Computed values

With CHGNet 0.3.0+D3(BJ) (machine-learned potential), we obtain for As2SSe2 in R-3m (+1.5% biaxial strain in the (0001) plane) a total energy per atom referenced to zero strain of 1.327 meV atom⁻¹ and an average in-plane stress (tensile positive) of 0.574 GPa. With mBEEF, we obtain for Zr4Mo4Al3Ga in Amm2 (+2.4% biaxial strain in the (001) plane) (remark: doubtful) a total energy per atom referenced to zero strain of 18.73 meV atom⁻¹. Calculations on BaWF6 in Fm-3m (-2% uniaxial strain along [001]) with r2SCAN yield a total energy per atom referenced to zero strain of 3.525 meV atom⁻¹ and a tension-positive uniaxial stress of -2.618 GPa. Calculations on c-Zr3N4 in I-43d (-1% biaxial strain in the (001) plane) with PET-OMat-S (machine-learned potential) yield a total energy per atom referenced to zero strain of 2.912 meV atom⁻¹ and an average in-plane stress (tensile positive) of -4.263 GPa. Calculations on ordered Ga0.75Al0.25N in P3m1 (+2.4% biaxial strain in the (0001) plane, other dimensions held) with GFN1-xTB (tight binding) yield a total energy per atom referenced to zero strain of 10.31 meV atom⁻¹ and an average in-plane stress (tensile positive) of 5.046 GPa. With MACE-MPA-0 (machine-learned potential), we obtain for LaRhP in I41md (-2.4% uniaxial strain along [110]) a total energy per atom referenced to zero strain of 3.569 meV atom⁻¹ and a tension-positive uniaxial stress of -2.357 GPa. With CHGNet 0.3.0 (machine-learned potential), we obtain for Sr2CuZnO4 in P4/mmm (+2% biaxial strain in the (001) plane) a total energy per atom referenced to zero strain of 6.174 meV atom⁻¹ and an average in-plane stress (tensile positive) of 3.037 GPa. With optPBE-vdW, we obtain for ordered AlP0.5Sb0.5 in P-4m2 (+2% biaxial strain in the (110) plane) a total energy per atom referenced to zero strain of 5.919 meV atom⁻¹ and an average in-plane stress (tensile positive) of 1.852 GPa. Calculations on SnGeSSe in R3m (+1.5% biaxial strain in the (0001) plane) with MS0 yield a total energy per atom referenced to zero strain of 3.391 meV atom⁻¹ and an average in-plane stress (tensile positive) of 1.349 GPa. Calculations on B4PAs2Sb in R3m (+1% biaxial strain in the (11-20) plane, other dimensions held) with SevenNet-l3i5 (machine-learned potential) yield a total energy per atom referenced to zero strain of 2.614 meV atom⁻¹ and an average in-plane stress (tensile positive) of 2.847 GPa. Calculations on ordered Mg0.4Cd0.4Zn0.2Te in R3m (+1.12% shear strain between [0001] and [1-100]) with PET-OMat-S (machine-learned potential) yield a total energy per atom referenced to zero strain of 0.110 meV atom⁻¹ and a τ_shear of 0.109 GPa. With r2SCAN+D3(BJ), we obtain for W3MoS5Se3 in P3m1 (+0.8% uniaxial strain along [11-20]) a total energy per atom referenced to zero strain of 0.803 meV atom⁻¹ and a tension-positive uniaxial stress of 1.690 GPa. Calculations on Sn2Ge7Si3 in P3m1 (+3% shear strain between [1-100] and [11-20]) with r2SCAN yield a total energy per atom referenced to zero strain of 3.137 meV atom⁻¹ and a τ_shear of 1.456 GPa. With BEEF-vdW, we obtain for ordered LiIn0.5Al0.5Se0.5S1.5 in P1 (-0.8% biaxial strain in the (001) plane) a total energy per atom referenced to zero strain of 0.440 meV atom⁻¹ and an average in-plane stress (tensile positive) of -0.357 GPa. With rVV10, we obtain for zirconium disulfide in R-3m (+1% biaxial strain in the (0001) plane) a total energy per atom referenced to zero strain of 2.155 meV atom⁻¹ and an average in-plane stress (tensile positive) of 1.464 GPa. Calculations on Si5C3Ge2 in I-4m2 (+1.6% biaxial strain in the (001) plane, other dimensions held) with r2SCAN (remark: doubtful) yield a total energy per atom referenced to zero strain of 6.550 meV atom⁻¹. With LDA, we obtain for 4H-silver (-1.2% uniaxial strain along [11-20]) (remark: doubtful) a total energy per atom referenced to zero strain of 0.675 meV atom⁻¹. Calculations on YCoAl2 in Cmcm (+0.5% uniaxial strain along [100]) with PET-OMat-S (machine-learned potential) yield a total energy per atom referenced to zero strain of 0.109 meV atom⁻¹ and a tension-positive uniaxial stress of 0.383 GPa. Calculations on Ba2GaAl in R3m (+4.5% biaxial strain in the (0001) plane) with PET-OMat-S (machine-learned potential) yield a total energy per atom referenced to zero strain of 24.83 meV atom⁻¹ and an average in-plane stress (tensile positive) of 1.938 GPa. With r2SCAN, we obtain for CdZn3SeTe3 in Amm2 (-0.5% biaxial strain in the (010) plane) a total energy per atom referenced to zero strain of 0.416 meV atom⁻¹ and an average in-plane stress (tensile positive) of -0.467 GPa. Calculations on Nb4Mn in I4/m (+2% biaxial strain in the (001) plane) with PET-MAD-S 1.6 (machine-learned potential) yield a total energy per atom referenced to zero strain of 12.82 meV atom⁻¹ and an average in-plane stress (tensile positive) of 5.935 GPa. With revTPSS, we obtain for PdSn2 in Fm-3m (+3% uniaxial strain along [001]) (remark: doubtful) a total energy per atom referenced to zero strain of 2.828 meV atom⁻¹. Calculations on ZrSe2I2 in C2/m (-1% biaxial strain in the (001) plane) with rVV10 yield a total energy per atom referenced to zero strain of 1.364 meV atom⁻¹ and an average in-plane stress (tensile positive) of -0.676 GPa. With PBEsol, we obtain for Cs2TiBr5I in I4mm (+1% biaxial strain in the (110) plane, other dimensions held) a total energy per atom referenced to zero strain of 0.507 meV atom⁻¹ and an average in-plane stress (tensile positive) of 0.226 GPa. With SevenNet-0 (machine-learned potential), we obtain for C15 NbCo2 in Fd-3m (+3% uniaxial strain along [111], other dimensions held) a total energy per atom referenced to zero strain of 9.260 meV atom⁻¹ and a tension-positive uniaxial stress of 7.514 GPa. Calculations on Rb4ClBr3 in Pm-3m (+2.4% uniaxial strain along [110]) with PBEsol+D3(BJ) yield a total energy per atom referenced to zero strain of 0.836 meV atom⁻¹ and a tension-positive uniaxial stress of 0.305 GPa. Calculations on half-Heusler titanium cobalt antimonide (+0.8% biaxial strain in the (001) plane) with PET-OMAD-S (machine-learned potential) yield a total energy per atom referenced to zero strain of 1.887 meV atom⁻¹ and an average in-plane stress (tensile positive) of 2.295 GPa. Calculations on CsCo2P2 in I4/mmm (+1.6% uniaxial strain along [001]) with PET-OMat-S (machine-learned potential) yield a total energy per atom referenced to zero strain of 0.820 meV atom⁻¹ and a tension-positive uniaxial stress of 0.795 GPa. With r2SCAN, we obtain for AuSiAs in R3m (+1.5% uniaxial strain along [11-20]) a total energy per atom referenced to zero strain of 1.585 meV atom⁻¹ and a tension-positive uniaxial stress of 1.474 GPa. With GFN1-xTB (tight binding), we obtain for GaAl2As3 in I-4m2 (+1.2% biaxial strain in the (110) plane) a total energy per atom referenced to zero strain of 1.584 meV atom⁻¹ and an average in-plane stress (tensile positive) of 0.922 GPa. Calculations on Mo2RuRh3Si2 in I4mm (-0.8% uniaxial strain along [110]) with MACE-MPA-0 (machine-learned potential) yield a total energy per atom referenced to zero strain of 1.007 meV atom⁻¹ and a tension-positive uniaxial stress of -2.976 GPa. With PET-MAD-S 1.6 (machine-learned potential), we obtain for Sc4La3BiO12 in P1 (-1% biaxial strain in the (001) plane) a total energy per atom referenced to zero strain of 1.807 meV atom⁻¹ and an average in-plane stress (tensile positive) of -2.309 GPa.